Simulation summary

Calculations on AuCrO4 [P21/m] with DFT-HSE06 yield a calculated band gap of 1.09 eV.

With DFT-HSE06, we obtain for CuAl5Se8 [C2, monoclinic] a calculated band gap of 2.27 eV.

With DFT-r2SCAN, we obtain for Li3Pt2Si [I41/amd, tetragonal] a calculated band gap of 0.00 eV.

With DFT-HSE06, we obtain for SrNi2TeO6 [R3, rhombohedral] a calculated band gap of 3.35 eV.